Computed values

Compound	Case	Functional	Remark	Result
SiCl4 on the Si/Ti-terminated (0001) surface of Ti5Si3	-	RPBE//rev-vdW-DF2	the same calculation in rev-vdW-DF2 missed its lab check; its magnetic state may differ from rev-vdW-DF2's; the program warned about an electronic state; some starts fell apart, so it may be short-lived	adsorption energy (negative if bound) -0.93 eV; formation energy (against HCl(g), SiH4(g) and H2(g)) -3.68 eV
4H-SiC slab with SiO2-covered polar surfaces	Si atom (bonded to 4 C at 1.81 to 1.94 Å; bonded to the added C; 3.3 Å into the 4H-SiC from the interface at the Si face (0001) of 4H-SiC) at interstitial C (charge 0; spin moment 2 μB; 4.2 Å into the 4H-SiC from the interface at the Si face (0001) of 4H-SiC) in a stack	PBEsol ΔSCF on HSE06 geometries	atoms' shifts narrowly missed their lab check; one small model of the interface; the mean of any spin-split line; the frozen core made Si's shifts 12% too large in test molecules	core-level Si 2p binding-energy shift (relative to the same atom without the defect) -0.22 eV